Calculated properties

crystal & symmetry & functional & lowest Γ-point phonon frequency excluding acoustic modes (imaginary reported as negative) [1/cm] \\
\hline
GaCuY & C2/m & SevenNet-0 (machine-learned potential) & 60.33 \\